{"formula": "CdZn2S3", "sg": "I-4m2", "case": "+1.5% biaxial strain in the (001) plane", "xc": "DFT (r2SCAN)", "electron band mass [m₀]": 0.18}
{"formula": "BaSrSbI", "sg": "R3m, no. 160", "xc": "r²SCAN+SOC", "electron band mass [m₀]": 0.42}
{"formula": "KGaGe", "sg": "P63/mmc", "xc": "DFT (PBEsol)", "remark": "doubtful: the gap is so narrow that the bands may be inverted", "electron band mass [m₀]": 0.32}
{"formula": "lutetium niobium sulfide (LuNbS4)", "sg": "I41/a, no. 88", "xc": "DFT (PBEsol)", "electron band mass [m₀]": 0.86}
{"formula": "CaPS3", "sg": "R-3, no. 148", "xc": "DFT-LDA", "electron band mass [m₀]": 1.05}
{"formula": "Ca4BiS2I", "sg": "I4/mmm, no. 139", "xc": "HLE16", "electron band mass [m₀]": 0.44}
{"formula": "Rb4Br2IClF4", "sg": "Amm2, no. 38", "xc": "r²SCAN+SOC", "electron band mass [m₀]": 1.37}
{"formula": "CaAgSCl", "sg": "R-3m, no. 166", "xc": "r²SCAN+D3(BJ)", "electron band mass [m₀]": 0.50}
{"formula": "thallium aluminum hydride (Tl2AlH5)", "sg": "P4/mmm, no. 123", "xc": "SCAN", "electron band mass [m₀]": 0.25}
{"formula": "potassium silver chloride (K4AgCl5)", "sg": "R-3m, no. 166", "xc": "optPBE-vdW", "electron band mass [m₀]": 0.68}
{"formula": "palladium lead fluoride (PdPbF6)", "sg": "R-3, no. 148", "xc": "hybrid DFT (HSE06)", "remark": "doubtful: it relaxed to a cell whose proportions differ from the given one's by over 8%", "electron band mass [m₀]": 0.85}
{"formula": "LuCdPO", "sg": "R-3m, no. 166", "xc": "r²SCAN+D3(BJ)-ATM", "electron band mass [m₀]": 0.30}
{"formula": "As4Se5", "sg": "P21/m", "xc": "HSE06+D3(BJ)", "electron band mass [m₀]": 0.43}
{"formula": "Ca4MgTe2S3", "sg": "Imm2, no. 44", "xc": "DFT-LDA", "remark": "doubtful", "electron band mass [m₀]": 0.41}
{"formula": "Li2CdGeSe2Te2", "sg": "Fmm2", "xc": "DFT (PBEsol)", "electron band mass [m₀]": 0.23}
{"formula": "barium scandium oxide (Ba3Sc4O9)", "sg": "R-3, no. 148", "xc": "DFT (PBEsol)", "remark": "doubtful", "electron band mass [m₀]": 1.62}
{"formula": "Rb3NaI4", "sg": "Cmmm", "xc": "DFT (PBEsol)", "electron band mass [m₀]": 0.32}
{"formula": "zinc indium hafnium oxide (ZnIn2HfO6)", "sg": "R3, no. 146", "xc": "r²SCAN+D3(BJ)", "electron band mass [m₀]": 0.30}
{"formula": "lithium indium aluminum telluride (Li3InAl2Te6)", "sg": "I-4, no. 82", "xc": "DFT (PBEsol)", "electron band mass [m₀]": 0.61}
{"formula": "Na2RhO2F", "sg": "P-3m1, no. 164", "xc": "DFT (r2SCAN)", "electron band mass [m₀]": 1.41}
{"formula": "BaAsO3", "sg": "Fm-3m", "xc": "DFT (PBEsol)", "electron band mass [m₀]": 0.24}
{"formula": "K3NbO4", "sg": "Imm2", "xc": "AM05", "electron band mass [m₀]": 0.64}
{"formula": "scandium lanthanum gallium oxide (Sc4La3GaO12)", "sg": "P-1, no. 2", "xc": "DFT (r2SCAN)", "electron band mass [m₀]": 1.20}
{"formula": "Ga6P3SbAs2", "sg": "Cm, no. 8", "xc": "HSEsol", "electron band mass [m₀]": 0.14}
{"formula": "Mg3BeSTe3", "sg": "R3m, no. 160", "xc": "DFT (PBEsol)", "electron band mass [m₀]": 0.23}
{"formula": "Pb3ZnS2Se2", "sg": "R3m, no. 160", "xc": "r²SCAN+SOC", "electron band mass [m₀]": 0.32}
{"formula": "BaSrYAsO6", "sg": "F-43m", "xc": "DFT (PBEsol)", "electron band mass [m₀]": 0.52}
{"formula": "scandium indium gallium nitride (Sc3In2GaN6)", "sg": "P3m1, no. 156", "xc": "optPBE-vdW", "electron band mass [m₀]": 0.21}
{"formula": "Zn6Se5O", "sg": "P31m", "xc": "DFT (PBEsol)", "electron band mass [m₀]": 0.09}
{"formula": "NaInHfF6", "sg": "P312", "xc": "DFT (r2SCAN)", "electron band mass [m₀]": 0.73}
{"formula": "Sr4N2HBr", "sg": "R-3m, no. 166", "xc": "MS1", "electron band mass [m₀]": 0.82}
{"formula": "ordered Zn1.5Cd0.5AlPN4", "sg": "P1, no. 1", "xc": "HISS", "electron band mass [m₀]": 0.38}